{"compound": "RbTlSb₂S₄", "space_group": "C2, #5", "method": "DFT (PBEsol)", "ΔE_f [eV/atom]": -0.52}
{"compound": "ordered Ga₂Si₀.₅Ge₀.₅Se", "space_group": "I4̄, #82", "method": "DFT (PBEsol)", "ΔE_f [eV/atom]": -0.25}
{"compound": "ordered In₀.₈Al₀.₂N", "space_group": "I4̄m2, #119", "method": "HSE06 hybrid DFT", "ΔE_f [eV/atom]": -0.18}
{"compound": "CdPtAgAu₅", "space_group": "Immm, #71", "method": "r2SCAN+rVV10", "remark": "doubtful: it includes the strain energy of another functional's geometry", "ΔE_f [eV/atom]": -0.08}
{"compound": "YZr₂N₃", "space_group": "I4/mmm, #139", "method": "MACE-MPA-0 (machine-learned potential)", "ΔE_f [eV/atom]": -1.72}
{"compound": "Ta₄ZrVN₆", "space_group": "P6̄, #174", "method": "r2SCAN+SOC", "ΔE_f [eV/atom]": -1.38}
{"compound": "HfV₃CN₂", "space_group": "Imm2, #44", "method": "r2SCAN meta-GGA", "remark": "doubtful: two programs disagree under PBEsol", "ΔE_f [eV/atom]": -0.99}
{"compound": "InGeSbTe₃", "space_group": "P3m1, #156", "method": "vdW-DF3-opt1", "ΔE_f [eV/atom]": -0.15}
{"compound": "Ti₄CdAg", "space_group": "P4/mmm, #123", "method": "HSE06 hybrid DFT", "remark": "doubtful: it includes the strain energy of another functional's geometry", "ΔE_f [eV/atom]": -0.05}
{"compound": "SnGe₅", "space_group": "P6₃mc, #186", "method": "PET-OMAD-S (machine-learned potential)", "ΔE_f [eV/atom]": 0.04}
{"compound": "Zr4NiCu", "space_group": "Cmmm", "method": "MACE-MPA-0 (machine-learned potential)", "ΔE_f [eV/atom]": -0.20}
{"compound": "W₆Pb₂GeP₃", "space_group": "Cmm2, #35", "method": "DFT (PBEsol)", "ΔE_f [eV/atom]": 0.13}